With RPBE//r²SCAN+rVV10, we obtain for the etch step *OH + *OH → *O + H2O(g) (H2O forming from OH and a neighbouring OH; once the site has reacted with 2 HBr) on clean monoclinic HfO$_2$(001) surface (cell area 1.06 nm²) (remark: not checked against measurements; the initial surface may have a lower form; the product is barely a minimum; the surface is metastable, as it has a lower form) a reverse barrier from the adsorbed products of 0.02 eV.

With LC-ωPBE, we obtain for a near-interface N dangling bond back-bonded to two Si for Si$_2$N$_2$O on Si(001) (4.6 Å into the amorphous Si2N2O from interface 1, total charge 0, reaction: N• + H2 → N-H + H) (remark: one path at one site in one model; not checked against measurements) an activation energy of the reverse reaction of 0.72 eV.

With rev-vdW-DF2//r²SCAN+rVV10, we obtain for the etch step (*Ge)2(*GeCl)SiCl + Cl(g) → (*Ge)2SiCl2 + *GeCl• (Cl• breaking the Si-Ge dimer bond, from the Si side; Ge in place of three of the site's Si neighbours) on Si(100)-(2×1):Cl with one Cl on each dimer atom (cell area 1.18 nm²) (remark: r2SCAN+rVV10 missed its lab check on barriers; its electronic state is in doubt; other bonds change too; semilocal DFT tends to lower or remove radicals' barriers; the etchant has already bound at the start; the saddle covers only part of the step; the saddle may be that of another motion) an E$_a$,rev of 0.41 eV.

Calculations on a Si dangling bond (backed by two Si and one O) near the interface of SiO2 on Si(001) (1.2 Å into the Si from interface 1, total charge 0, reaction: Si• + NH3 → Si-NH2 + H) with r2SCAN meta-GGA (remark: one path at one site in one model; the released atom ends up bonded, not free; an end point may not be fully relaxed; more than one step, with one saddle converged; the path dips below its end; not checked against measurements) yield an activation energy of the reverse reaction of 0.61 eV.

With HSE06-D3(BJ)//r²SCAN+rVV10 with a CCSD(T) cluster correction, we obtain for the etch step (*O)3Zr(OH) + HF(g) → (*O)3ZrF + H2O(g) (HF replacing OH; Zr in place of the reacting Si atom) on α-cristobalite SiO2(101) with 4.9 single silanols per nm² (1.63 nm² cell) (remark: r2SCAN+rVV10 missed its lab check on barriers; a barrierless path may exist; a higher saddle may lie on the way; the saddle covers only a later part of the step; the saddle covers only part of the step) a reverse barrier from the adsorbed products of 0.04 eV.

With r2SCAN meta-GGA, we obtain for an O vacancy near the interface of SiO$_2$ on the ±c polar faces of 4H-SiC (0.9 Å into the amorphous SiO2 from interface 1, the Si face, (0001), of 4H-SiC against SiO2, total charge +1, reaction: Si-H-Si → Si-Si + H on a nearby anion) (remark: one path at one site in one model; the products have a lower arrangement; not checked against measurements) an activation energy of the reverse reaction of 1.45 eV and a reaction energy of 0.96 eV.

Calculations on the etch step *Ti + *OH + HF(g) + NH3(g) → *Ti-F + H2O(g) + NH3(g) (HF turning OH into H2O, with NH3 as the proton's relay) on hydroxylated anatase TiO2(001), with 4.7 terminal OH per nm² (1.28 nm² cell) with ωB97M-V//r²SCAN+rVV10 (remark: not checked against measurements; a barrierless path may exist; a higher saddle may lie on the way; the product is barely a minimum; the saddle covers only a later part of the step; the saddle covers only part of the step) yield a reverse barrier from the adsorbed products of 0.06 eV.

With HISS, we obtain for an As dangling bond, one As, one Ga and one In backbond, near the Al$_2$O$_3$/In$_{0.5}$Ga$_{0.5}$As(001) interface with As-terminated In$_{0.5}$Ga$_{0.5}$As (1.3 Å into the In0.5Ga0.5As from interface 1, the upper As-terminated (001) face of In0.5Ga0.5As against Al2O3, total charge 0, reaction: As• + H2O → As-OH + H) (remark: one path at one site in one model; the released atom ends up bonded, not free; an end point may not be fully relaxed; may include a change elsewhere in the stack; more than one step, with one saddle converged; not checked against measurements) an activation energy of the reverse reaction of 0.98 eV.

Calculations on regular network O atom close to the interface of amorphous Al$_2$O$_3$ on amorphous InGaZnO$_4$ (1.2 Å into the amorphous Al2O3 from interface 1, total charge +1, reaction: O-H → H on another O, sought towards the channel's middle) with HISS (remark: one path at one site in one model; the products have a lower arrangement; not checked against measurements) yield an activation energy of the reverse reaction of 1.13 eV and a reaction energy of -0.76 eV.

Calculations on host Hf-O bond close to the interface of an amorphous HfO$_2$ film on amorphous In$_2$O$_3$ (2.0 Å into the amorphous HfO2 from interface 1, total charge 0, reaction: Hf-O + H2 → Hf-H + H-O) with r²SCAN+rVV10 (remark: one path at one site in one model; an end point may not be fully relaxed; the path dips below its end; the products have a lower arrangement; not checked against measurements) yield an activation energy of the reverse reaction of 0.44 eV and a reaction energy of 0.94 eV.

Calculations on an O vacancy near the interface of amorphous HfO2 on amorphous InGa3Zn2O8 (1.0 Å into the amorphous HfO2 from interface 1, total charge +2, reaction: H in the O vacancy + H on a nearby anion → the vacancy + H2) with r2SCAN meta-GGA (remark: one path at one site in one model; the H2 is bound to the site; not checked against measurements) yield an activation energy of the reverse reaction of 0.04 eV.

Calculations on the ligand transfer F* + HCl → Cl* + HF, which hands Cl to a top Ga atom (originally bonded to 3 F and 2 O) on fluorinated β-Ga$_2$O$_3$ (010) surface with an F coverage of 11.6 nm⁻² (cell area 1.37 nm²) with rev-vdW-DF2//r²SCAN+rVV10 (remark: r2SCAN+rVV10 missed its lab check on barriers; a higher saddle may lie on the way; the saddle covers only a later part of the step; the saddle covers only part of the step; the saddle may be that of another motion; the surface is metastable, as it has a lower form) yield a reverse barrier from the adsorbed products of 0.78 eV.

With HSE06-D3(BJ)//r²SCAN+rVV10, we obtain for the etch step (*N)SiF3 + NH3(g) → *NH + SiF3(NH2)(g) (NH3 breaking the last Si-N back bond; once the site has reacted with 2 HF) on β-Si3N4(0001) with 6.0 NH2 and 6.0 NH per nm² (1.50 nm² cell) (remark: r2SCAN+rVV10 missed its lab check on barriers; a higher saddle may lie on the way; the by-product is still bonded; the saddle covers only a later part of the step; the saddle covers only part of the step) a reverse barrier from the adsorbed products of 0.69 eV.

With rev-vdW-DF2//r²SCAN+rVV10, we obtain for the etch step *RuO3 + *F → RuO3F(g) (the Ru is an adatom, and takes F from the terrace) on Ru(0001) with 1.0 F per nm² on its terrace (1.01 nm² cell) (remark: not checked against measurements; a structure isn't fully relaxed; its electronic state is in doubt; other bonds change too) a reverse barrier from the adsorbed products of 0.16 eV.

Calculations on the reaction H2 → H* + H* (dissociative adsorption) on clean amorphous InGaZnO$_4$ surface (simulation cell of area 1.16 nm²) with r²SCAN+rVV10 (remark: this method missed its lab check on barriers; a product with both H on O may be much lower; one patch of a glass that a learned potential made) yield a reverse barrier height of 0.56 eV.

With rev-vdW-DF2//r²SCAN+rVV10, we obtain for the etch step *OH + *OH → *O + H2O(g) (H2O forming from OH and a neighbouring OH; once the site has reacted with 2 HCl) on unpassivated MgO(100) surface (in-plane cell area of 1.41 nm²) (remark: not checked against measurements; a higher saddle may lie on the way; the initial surface may have a lower form; the saddle covers only a later part of the step; the saddle covers only part of the step) a reverse barrier from the adsorbed products of 0.40 eV.

Calculations on the etch step *Ga + *AsH2 + HF(g) → *Ga-F + AsH3(g) (HF turning AsH2 into AsH3; once the site has reacted with 1 HF) on GaAs(110), with one OH on each top Ga and one H on each top As (cell area 1.35 nm²) with RPBE//r²SCAN+rVV10 (remark: not checked against measurements; a higher saddle may lie on the way; a lower path may exist; a surface atom is also pulled from its site; the saddle covers only a later part of the step; the saddle covers only part of the step; the surface is metastable, as it has a lower form) yield a reverse barrier from the adsorbed products of 0.25 eV.

Calculations on a near-interface N dangling bond back-bonded to two Si for Si$_3$N$_4$ on Si(001) (3.3 Å into the amorphous Si3N4 from interface 1, total charge 0, reaction: N• + H2 → N-H + H) with RPBE (remark: one path at one site in one model; an end point may not be fully relaxed; more than one step, with one saddle converged; not checked against measurements) yield an activation energy of the reverse reaction of 0.19 eV.

Calculations on an N dangling bond (backed by two Si) near the interface of Si3N4 on the polar faces of GaN (2.4 Å into the amorphous Si3N4 from interface 2, the N face, (000-1), of GaN against Si3N4, total charge 0, reaction: N-H + H′2 → N-H′ + HH′) with HSE06 hybrid DFT (remark: one path at one site in one model; an end point may not be fully relaxed; more than one step, with one saddle converged; not checked against measurements) yield an activation energy of the reverse reaction of 1.10 eV.

With HSE06 hybrid DFT, we obtain for an O vacancy near the interface of amorphous Al2O3 on amorphous InGaZn4O7 (6.7 Å into the amorphous InGaZn4O7 from interface 2, total charge 0, reaction: the O vacancy + H2 → 2 H on its cations) (remark: one path at one site in one model; the products have a lower arrangement; not checked against measurements) an activation energy of the reverse reaction of 0.97 eV and a reaction energy of -0.15 eV.

Calculations on regular network O atom close to the interface of amorphous SiO$_2$ on amorphous InGaZnO$_4$ (3.3 Å into the amorphous InGaZnO4 from interface 1, total charge +1, reaction: O-H → H on another O, sought towards the channel's middle) with HSE06 hybrid DFT (remark: one path at one site in one model; may include a change elsewhere in the stack; the products have a lower arrangement; not checked against measurements) yield an activation energy of the reverse reaction of 0.46 eV and a reaction energy of -0.12 eV.

Calculations on the ligand transfer F* + Sn(acac)2 → acac* + SnF(acac), which hands acac to a top Al atom (originally bonded to 5 F) on alpha-AlF$_3$ (01$\bar{1}$2), 5-fold coordinated site (cell area 1.92 nm²) with HSE06-D3(BJ)//r²SCAN+rVV10 (remark: r2SCAN+rVV10 missed its lab check on barriers; a higher saddle may lie on the way; a lower path may exist; the saddle covers only a later part of the step; the saddle covers only part of the step; the saddle may be that of another motion) yield a reverse barrier from the adsorbed products of 0.69 eV.

Calculations on a regular O atom near the interface of amorphous HfO2 on amorphous InGaZn4O7 (2.9 Å into the amorphous InGaZn4O7 from interface 2, total charge +1, reaction: O-H → H on another O, sought towards the channel's middle) with HISS (remark: one path at one site in one model; not checked against measurements) yield an activation energy of the reverse reaction of 0.16 eV.

Calculations on the reaction Ge2H6(g) → GeH3* + GeH3* (dissociative adsorption; GeH3 goes to the Ge atom and GeH3 to the Si atom) at the two atoms of one dimer (bare Si and bare Ge) on otherwise H-terminated Si$_{0.75}$Ge$_{0.25}$(001)-(2×1), coherently strained to Si (−1.0% strain) (surface supercell of 2.36 nm²) with rev-vdW-DF2//r²SCAN+rVV10 (remark: r2SCAN+rVV10 missed its lab check on barriers; one random arrangement of the alloy; other bonds change too; the product isn't quite the equation's) yield a reverse reaction barrier of 1.18 eV.

Calculations on the reaction Si3H8(g) → Si2H5* + SiH3* (dissociative adsorption) at the two atoms of one dimer (bare Ge and bare Ge) on Ge(001)-(2×1):H surface, apart from the reacting sites (surface supercell of 2.56 nm²) with HSE06-D3(BJ)//r²SCAN+rVV10 (remark: r2SCAN+rVV10 missed its lab check on barriers; one fragment hasn't reached its own site; other bonds change too) yield a reverse reaction barrier of 0.25 eV.

With rev-vdW-DF2//r²SCAN+rVV10, we obtain for the reaction GeH3* + H* → GeH2* + H2(g) (elimination from an adsorbed fragment; the group's H leaves with the other site's H) at the two atoms of one dimer (Ge-GeH3 and Ge-H) on otherwise H-covered Si(001)-2×1 (2.36 nm² cell) (remark: not checked against measurements; may be too high, as the path was followed without spin; the path's product lies well above the lowest) a reverse barrier from the adsorbed products of 0.04 eV and an overall energy barrier including desorption (largest rise from any state to a later one) of 1.79 eV.

With HISS, we obtain for a Si₂Ge-back-bonded Ge dangling bond near the interface of SiO$_2$ with strain-free Si$_{0.25}$Ge$_{0.75}$(001) (0.9 Å into the Si0.25Ge0.75 from interface 1, total charge 0, reaction: Ge-H → bare Ge + H in a nearby bond) (remark: one path at one site in one model; the products have a lower arrangement; the same calculation in HSE06 missed its lab check) an activation energy of the reverse reaction of 0.44 eV and a reaction energy of 2.04 eV.

With ωB97M-V//r²SCAN+rVV10, we obtain for the reaction H* + H* → H2(g) (recombinative desorption) at two neighbouring top atoms (C-H and C-H) on hydrogen-covered 4H-SiC(000$\bar{1}$) (surface supercell of 0.98 nm²) (remark: r2SCAN+rVV10 missed its lab check on barriers; a spin crossing wasn't calculated; its electronic state is in doubt) a reverse barrier from the adsorbed products of 0.57 eV.

Calculations on a Si dangling bond (backed by two Si and one O) near the interface of Al2O3 on Si(001) (0.6 Å into the Si from interface 1, the upper (001) face of Si against Al2O3, total charge 0, reaction: Si• + H2O → Si-OH + H) with r²SCAN+rVV10 (remark: one path at one site in one model; the released atom ends up bonded, not free; an end point may not be fully relaxed; more than one step, with one saddle converged; not checked against measurements) yield an activation energy of the reverse reaction of 0.75 eV.

With HISS, we obtain for an O vacancy near the interface of amorphous Al2O3 on β-Ga2O3(-201) (1.1 Å into the amorphous Al2O3 from interface 1, total charge +1, reaction: H in the O vacancy → the vacancy + H on a nearby anion) (remark: one path at one site in one model; the products have a lower arrangement; not checked against measurements) an activation energy of the reverse reaction of 0.10 eV and a reaction energy of 2.28 eV.

With HISS, we obtain for a near-interface N dangling bond back-bonded to two Si for Si$_4$O$_5$N$_2$ on Si(001) (4.6 Å into the amorphous Si4O5N2 from interface 2, total charge 0, reaction: N• + H2 → N-H + H) (remark: one path at one site in one model; not checked against measurements) an activation energy of the reverse reaction of 0.91 eV.

Calculations on a C dangling bond back-bonded to three Si atoms near the Al$_2$O$_3$/4H-SiC(0001) interface (0.9 Å into the 4H-SiC from interface 2, the C face, (000-1), of 4H-SiC against Al2O3, total charge 0, reaction: C• + H2 → C-H + H) with r²SCAN+rVV10 (remark: one path at one site in one model; the released atom ends up bonded, not free; the products have a lower arrangement; the same calculation in HSE06 missed its lab check) yield an activation energy of the reverse reaction of 0.29 eV.